First-principles data

Calculations on monoclinic C$_3$H$_9$ClOPdS [P2$_1$/c, monoclinic] with r2SCAN+rVV10 yield a CBM effective mass of 9.10 m₀. With r2SCAN+U+rVV10 shifted to the HSE06 gap, we obtain for triclinic FeK$_2$Br$_4$ [P-1, triclinic] a 589 nm refractive index along an indicatrix axis inclined at 17° to b of 1.73, a principal refractive index at 589 nm (axis close to the bc-plane normal) of 1.75 and a n(589 nm) at 18° from c of 1.76. Calculations on orthorhombic MnCrP [Pnma, orthorhombic] with r2SCAN meta-GGA yield a net magnetization of 0.00 μB/atom. With r2SCAN meta-GGA, we obtain for monoclinic OsK$_3$Br$_2$F$_6$ [C2/m, monoclinic] an energy above the hull (EAH) of 63 meV/atom, a cohesive energy per atom of 3.75 eV per atom, a theoretical density of 3.22 g cm⁻³ and a SOC-corrected formation energy of -2.205 eV per atom. With r2SCAN meta-GGA, we obtain for tetragonal TcRb$_3$H$_8$ [I-42m, tetragonal] an energy separation between the two highest valence bands of 2.32 eV. Calculations on rhombohedral Cs$_8$HI$_4$Br$_3$ [R-3m, rhombohedral] with r2SCAN+rVV10 yield a ΔH$_f$ of -1.66 eV per atom. Calculations on Cs2NiO2 [I4/mmm] with r2SCAN+U+rVV10 yield a single-crystal elastic constant C11 of 36.5 GPa, a single-crystal elastic constant C12 of 23.3 GPa, a single-crystal elastic constant C13 of 22.1 GPa, a single-crystal elastic constant C33 of 59.5 GPa, a single-crystal elastic constant C44 of 7.7 GPa and a single-crystal elastic constant C66 of 21.3 GPa. Calculations on tetragonal MnCr$_2$GeN [I4/mcm, tetragonal] with r2SCAN meta-GGA yield an interband ε$_2$ at 3 eV of 14 and an interband ε$_2$ at 5 eV of 9.1. With r2SCAN+rVV10, we obtain for Hg2TeS [I-42d] a Re(ε) at 633 nm of 12 and an imaginary part of the dielectric function at 633 nm of 7.4. With r2SCAN meta-GGA, we obtain for monoclinic VTi [Pm, monoclinic] a single-crystal elastic constant C46 of 3.4 GPa. With r2SCAN meta-GGA, we obtain for orthorhombic BiSn$_3$Ta$_{12}$ [Pmmm, orthorhombic] a shortest Ta–Ta distance of 2.63 Å, a shortest Ta–Sn bond length of 2.94 Å and a shortest Ta–Bi bond length of 2.97 Å. With r2SCAN+U shifted to the HSE06 gap, we obtain for triclinic V$_5$Nd$_4$Si$_4$O$_{22}$ [P-1, triclinic] (remark: 4f levels left out) a calculated E$_{onset}$ − E$_g$ of 0.00 eV, an energy at which direct absorption first reaches 10 per micrometre of 1.31 eV, a direct-transition absorption coefficient α(589 nm) of 12 per μm and an ideal PCE at 0.5 μm absorber thickness (direct transitions only) of 32.1 %. With r2SCAN meta-GGA, we obtain for tetragonal Zn$_8$AuPt$_3$ [I4/mmm, tetragonal] a mean atoms-in-molecules (AIM) basin volume for Pt of 23.9 Å³, a mean atoms-in-molecules (AIM) basin volume for Au of 24.6 Å³ and a mean atoms-in-molecules (AIM) basin volume for Zn of 14.1 Å³. Calculations on triclinic CrMnO$_3$ [P-1, triclinic] with HSE06 hybrid DFT yield a calculated E$_g$^dir of 2.89 eV. Calculations on orthorhombic FeGeOS [P2$_1$2$_1$2$_1$, orthorhombic] with r2SCAN meta-GGA yield a net magnetization of 0.00 μB/atom. Calculations on hexagonal Ni$_3$BaS$_3$ [P6$_3$/m, hexagonal] with r2SCAN meta-GGA yield a maximum integrated spin magnetization within an atomic sphere of 0.68 μ_B.